interstitial H near the interface of pseudomorphic Al0.5Ga0.5N on GaN(0001), 2.4 Å into the Al0.5Ga0.5N from interface 1, the Ga face, (0001), of GaN against Al0.5Ga0.5N, bonded to 1 N at charge +1, bonded to 2 Al + 1 Ga at charge -1 / HSE06 hybrid DFT (remark: one site in one model; its depth differs with its charge; this method missed its lab check) / spacing of the (q/q−1) and (q+1/q) charge transition levels, U_eff = ε(q/q−1) − ε(q+1/q), at q = 0: -1.75 eV
N on O's site in amorphous In-Ga-Zn oxide (In:Ga:Zn = 4:2:3), at an O site originally bonded to Ga at 1.83 Å, Zn at 2.03 Å, In at 2.18 Å / HSE06 hybrid DFT (remark: a learned potential made the glass; not checked against measurements, and a related check on crystals missed; a single hole may be bound too weakly; one site in one model) / effective two-electron correlation energy (U_eff): 0.30 eV
interstitial H near the interface of HfO2/SiO2 on Si0.75Ge0.25(001) strained to Si, 0.4 Å into the Si0.75Ge0.25 from interface 4, the lower (001) face of Si0.75Ge0.25 against SiO2, bonded to 2 Si at charge +1, bonded to 1 Si at charge -1 / HSE06 hybrid DFT (remark: one site in one model; this method missed its lab check) / spacing of the (q/q−1) and (q+1/q) charge transition levels, U_eff = ε(q/q−1) − ε(q+1/q), at q = 0: -0.57 eV
interstitial O in amorphous Ga-Zn oxide (Ga:Zn = 5:1), at a site where it rests at charge 0 as a peroxide ion, with O bonded to Ga at 2.06 Å, Ga at 2.07 Å, and O bonded to Ga at 1.93 Å, Ga at 2.06 Å / DD-PBE0 (remark: a learned potential made the glass; not checked against measurements, and a related check on crystals missed; a single hole may be bound too weakly; one site in one model) / effective two-electron correlation energy (U_eff): -1.25 eV
extra carbon atom in an interstitial position near the SiO2/SiC(1-100) boundary (4H polytype), 0.9 Å into the 4H-SiC from interface 1, bonded to 3 C at charge +2, bonded to 3 C + 1 Si at charge -4 / TASK (remark: one site in one model; includes a wider rearrangement of the stack; the defect moves or rebonds away from this site; not converged with the cell's size; an unsure charge correction; the same calculation in HSE06 missed its lab check) / spacing of the (q/q−1) and (q+1/q) charge transition levels, U_eff = ε(q/q−1) − ε(q+1/q), at q = -1: -1.93 eV / spacing of the (q/q−1) and (q+1/q) charge transition levels, U_eff = ε(q/q−1) − ε(q+1/q), at q = -2: 1.72 eV / spacing of the (q/q−1) and (q+1/q) charge transition levels, U_eff = ε(q/q−1) − ε(q+1/q), at q = -3: 0.37 eV
one N atom replacing one O atom in amorphous Ga-Zn oxide (Ga:Zn atomic ratio 1:1), O site with d(O–Ga) = 1.80 Å and d(O–Zn) = 1.85, 1.96 Å in the defect-free cell / HSE06 (relaxed in HSE06) (remark: a learned potential made the glass; not checked against measurements, and a related check on crystals missed; one site in one model) / effective two-electron correlation energy (U_eff): 0.45 eV
self-trapped holes (a peroxide at charge +2) in amorphous In-Ga-Zn oxide (In:Ga:Zn = 3:1:1), on atoms within a few Å of an O site at the top of the valence band, originally bonded to Zn at 1.98 Å, Ga at 2.01 Å, In at 2.14 Å, In at 2.27 Å / DD-PBE0 (remark: a learned potential made the glass; not checked against measurements, and a related check on crystals missed; a single hole may be bound too weakly; one site in one model) / effective two-electron correlation energy (U_eff): -0.93 eV
an N vacancy near the interface of Si3N4 on the polar faces of Al0.25Ga0.75N, 4.0 Å into the amorphous Si3N4 from interface 2, the N face, (000-1), of Al0.25Ga0.75N against Si3N4, at a site bonded to 3 Si / HISS (remark: one site in one model; the same calculation in HSE06 missed its lab check) / spacing of the (q/q−1) and (q+1/q) charge transition levels, U_eff = ε(q/q−1) − ε(q+1/q), at q = +1: 2.35 eV
an O vacancy near the interface of amorphous Al2O3 on amorphous InGaZn4O7, 5.0 Å into the amorphous InGaZn4O7 from interface 1, at a site bonded to 1 Ga + 3 Zn / HISS (remark: one site in one model; includes a wider rearrangement of the stack; a lower structure may be missing; the same calculation in HSE06 missed its lab check) / spacing of the (q/q−1) and (q+1/q) charge transition levels, U_eff = ε(q/q−1) − ε(q+1/q), at q = +1: -1.45 eV
O at an interstitial site in amorphous In-Zn oxide (In:Zn = 1:2 at. ratio), at a site where it rests at charge 0 as a peroxide ion, with O bonded to Zn at 1.97 Å, Zn at 2.08 Å, and O bonded to In at 2.13 Å, In at 2.23 Å, Zn at 2.42 Å / HSE06 hybrid DFT (remark: a learned potential made the glass; not checked against measurements, and a related check on crystals missed; a single hole may be bound too weakly; one site in one model) / effective two-electron correlation energy (U_eff): -0.39 eV
N_O defect in a-In-Ga-Zn-O with a cation ratio of In:Ga:Zn = 1:4:1, O site originally coordinated by two Zn (1.96, 1.98 Å), one Ga (2.02 Å) and one In (2.17 Å) / r2SCAN meta-GGA (remark: a learned potential made the glass; not checked against measurements, and a related check on crystals missed; a single hole may be bound too weakly; one site in one model; includes a lasting rearrangement of the glass) / effective two-electron correlation energy (U_eff): -0.36 eV
one N atom replacing one O atom in amorphous In-Ga oxide (In:Ga atomic ratio 1:1), mean value over the sites / DD-PBE0 (remark: a learned potential made the glass; not checked against measurements, and a related check on crystals missed; a single hole may be bound too weakly) / effective two-electron correlation energy (U_eff): -0.18 eV